Calculated properties

GW (G₀W₀@r²SCAN) gives Rb₂AuH₅ (rubidium gold hydride) in I4mm, No. 107 a calculated minimum vertical band gap of 3.766 eV.
BEEF-vdW predicts that Cd₅ZnSe₆ (cadmium zinc selenide) in P3m1, No. 156 (same cell size and shape as Cd₅ZnS₆) has a calculated minimum vertical band gap of 0.813 eV.
GGA-PBEsol predicts that Sr₃Ti₂PbO₉ (strontium titanium lead oxide) in P-3m1, No. 164 has a calculated minimum vertical band gap of 2.699 eV.
HSE predicts that CsBrF₂ in Pnnm, No. 58 (external pressure of 8 GPa) has a calculated minimum vertical band gap of 5.060 eV.